DFT results

hydroxylated (101) surface of α-cristobalite SiO₂ with 4.9 single silanol groups nm⁻², etch step (*NH)3SiF + H2O(g) → (*NH)2SiF(OH) + *NH2 (H2O breaking the Si-N back bond; NH in place of three of the site's O neighbours), A = 1.63 nm² per surface cell; r²SCAN+rVV10; zero-point correction to the activation barrier (from the adsorbed state) -0.09 eV; zero-point correction to the transition-state energy (relative to the separated reactants) 0.03 eV; zero-point correction to the adsorption energy before reaction 0.11 eV; zero-point correction to the reaction energy (from the separated reactants to the product) 0.12 eV
H-terminated Si(001)-(2×1) except at the reaction site, reaction AsH2C(CH3)3(g) → AsHC(CH3)3* + H* (dissociative adsorption) at the two atoms of one dimer (bare Si and bare Si), lateral cell area of 2.36 nm²; r²SCAN+rVV10; zero-point correction to the activation barrier (from the adsorbed state) -0.07 eV; zero-point correction to the transition-state energy (relative to the separated reactants) -0.04 eV; zero-point correction to the adsorption energy before reaction 0.03 eV; zero-point correction to the reaction energy (from the separated reactants to the product) 0.02 eV
H-covered Si(001)-2×1, reaction BCl3(g) + H* → BCl2* + HCl(g) (exchange with a surface group; the two bonds swap partners) at a surface Ge atom next to Si, 2.36 nm² cell; r²SCAN+rVV10; zero-point correction to the activation barrier (from the adsorbed state) -0.07 eV; zero-point correction to the transition-state energy (relative to the separated reactants) -0.06 eV; zero-point correction to the adsorption energy before reaction 0.01 eV; zero-point correction to the reaction energy (from the separated reactants to the separated products) -0.04 eV
amorphous Si₂N₂O terminated with 1.7 NH₂, 3.4 OH and 3.4 NH groups per nm², etch step (*O)SiF3 + HF(g) → *OH + SiF4(g) (HF breaking the last Si-O back bond; once the site has reacted with 2 HF; the site also has a dative bond to *NH2), at the Si that starts bonded to F at 1.64, F at 1.64, F at 1.67, N at 1.75 and O at 1.77 Å, whose 1.77 Å bond breaks, 1.18 nm² cell; r²SCAN+rVV10 (remark: one patch of a glass that a learned potential made; one site of one small amorphous model; the reference surface relaxed to a lower form; the saddle covers only a later part of the step; the surface is metastable, as it has a lower form); zero-point correction to the activation barrier (from the adsorbed state) -0.05 eV; zero-point correction to the transition-state energy (relative to the separated reactants) 0.03 eV